| Compound | System | Theory | Remark | Result |
|---|---|---|---|---|
| bare Cu2O(111) | ordered monolayer of the alcohol C8H18O (R-OH → RO* + H*, R = octyl, H* on a surface anion), 4.84 molecules per nm², 3 per cell | rev-vdW-DF2 | this kind of calculation missed its lab check; a non-stoichiometric surface may be more stable; not every molecule is bonded to the surface; protons moved, so the layer isn't quite the equation's product; includes a rearrangement of the surface | coating thickness t (highest atom of the surface before coating to highest atom of the monolayer, H ignored) 10.0 Å |
| amorphous indium zinc oxide with an atomic In:Zn ratio of 1:1 | O atom (bonded to 3 In and 1 Zn; 2.51 Å from the defect) at interstitial H (charge -1; as a hydroxyl; nearest metals In at 2.6 Å, In at 2.6 Å, Zn at 2.7 Å, In at 2.7 Å and In at 2.9 Å) | DFT (r2SCAN) | not checked against measurements; a learned potential made the glass; it may ionize in a larger cell; metals trap two of the electrons, and in HSE06 such forms are almost never as stable as charge +1; without the cell's charged background, about 0.2 eV higher per unit of positive charge; with the core hole its sign may differ | O 1s binding energy shift in the initial-state approximation, relative to the O mean in the pristine film -0.17 eV; change in the atom's initial-state O 1s binding energy on introducing the defect -0.10 eV |
| the gas-phase dissociative ionization e⁻ + MgS → Mg + S⁺ + 2 e⁻ | - | PBE0-D3(BJ)//ωB97X-D3(BJ) | not checked against measurements | E_th (thermochemical, 0 K) 12.49 eV |
| freestanding (101)-oriented ZrO2 thin film 8 cation layers thick, cut from the ferroelectric orthorhombic Pca2_1 phase | c-axis polarization, 4 H2O added to each side of the slab, in-plane cell area 37 Å² | r²SCAN+rVV10 | not checked against measurements; includes the effect of the field from its faces' net charge; it may have no barrier to the lower form; only metastable | excess stress per surface in the direction of the 5.06 Å cell edge (positive values tensile) -1.41 N/m; half the slab's total excess 2D stress perpendicular to the 5.06 Å lattice vector (tensile positive) -0.63 N/m; excess shear stress abs(σ_12) per slab surface (axis 1 along the 5.06 Å lattice vector) 0.41 N/m |